At the HSE06 on r2SCAN+rVV10 geometries level, α-PbO2-type TiO2 with 1 Er for Ti and 1 Ta for Ti in 16 formula units (lowest arrangement found, stress-free) (remark: the same calculation in r2SCAN+rVV10 missed its lab check; the rutile cell can't hold a distortion that may lower it; the frozen 4f shell biases this method; these methods wrongly put other TiO2 phases below rutile; the α-PbO2-type cell's phonons weren't tested) shows an energy relative to the rutile phase of -30.9 meV per formula unit.